DFT results

crystal & case & theory & remark & r(Si_attacked–C_leaving) [Å] & distance between the attacked Si and the S of the molecule [Å] & r(S_mol···H_transferred) [Å] & C···H distance (leaving atom to transferred atom) [Å] \\
\hline
amorphous porous organosilicate (SiCOH) with a 2:3 molar ratio of methyl groups to silicon (Si$_{27}$C$_{18}$O$_{45}$H$_{54}$ structural model) & reaction Si-CH3 + H2S → Si-SH + CH4 of one molecule with one Si-CH3 bond, unreacted molecule beside one 1.84 Å bond chosen for a low-energy saddle point, where the attacked Si has 3 O and 1 C neighbours and the leaving C has 3 H and 1 Si, its other bonds lying at 111°, 111° and 112° to this one & r2SCAN+rVV10 & the glass is a bond-switching model & 1.84 & 4.32 & 1.35 & 3.40 \\